- ordered Ge0.5Sn2.5N4 in Pm: PET-MAD-S 1.6 (machine-learned potential) E_form 0.17 eV per atom
- RuCoNi2 in R3m: GGA-PBE magnetic moment per atom 0.52 Bohr magnetons per atom
- tetragonal CsO2, -1.2% biaxial strain in the (001) plane: PET-OMAD-S (machine-learned potential) strain energy per atom 1.198 meV/atom, average in-plane normal stress (+ tensile, − compressive) -0.753 GPa
- RbNb2O6 in Fd-3m: DFT-LDA ρ 4.355 g cm⁻³, mean NN distance 2.095 Å, lattice parameter along the a axis 10.39 Å, average distance from the Nb site to its 6 nearest neighbors 1.954 Å